1. famatinite-type Cu3SbSe4, +2% uniaxial strain along [001]: r2SCAN meta-GGA calculated energy gap 0.00 eV [measured: unstrained Cu3SbSe4 (I-42m): band gap 0.31 eV (298 K)]
2. RuCuAl4 [P4/mmm], +2.25% biaxial strain in the (001) plane: WC D(E) averaged from about 0.2 eV below to about 0.2 eV above EF 0.446 states/eV per atom
3. MgSc2SnO6 [P-6m2]: SevenNet-0 (machine-learned potential) atomic volume 12.4 Å^3/atom
4. InAl3N3P [Cm, no. 8]: PET-OMat-S (machine-learned potential) atomic volume 15.3 Å^3/atom
5. molybdenum phosphide [P-6m2, no. 187], +3.6% shear strain between [11-20] and [0001]: PET-MAD-S 1.6 (machine-learned potential) strain energy per atom 8.943 meV/atom, shear stress σs 5.517 GPa
6. Ca2CoRh3 [R-3m, no. 166]: PET-OMat-S (machine-learned potential) bulk modulus 107 GPa
7. Ta2Nb3Ti2 [R-3m, no. 166], on the lattice of Ta2W3Ti2: rVV10 D(E) averaged from about 0.2 eV below to about 0.2 eV above EF 1.684 states/eV per atom
8. NbAu4 [I4/m, no. 87]: r2SCAN meta-GGA bulk modulus 174 GPa